Crystal; Symmetry; Theory; Formation energy per atom [eV per atom]
C₁₇H₁₇BrO₃; P1̄; r2SCAN+rVV10; -0.17
SrMg₂AuZn; I4mm; r²SCAN; -0.43
Ta₂CoAl₃; R3̄m; r²SCAN; -0.43
Ba₂SrCaRh; P4/mmm; r²SCAN; -0.14
FrVBr₃; P6₃/mmc; r2SCAN+U+rVV10; -1.60
TaV₂Sn; P4/mmm; r²SCAN; -0.10
RbAg₂InBr₆; R3; r2SCAN+rVV10; -0.94
Nb₁₂MoO₃₃; P1; r²SCAN; -2.83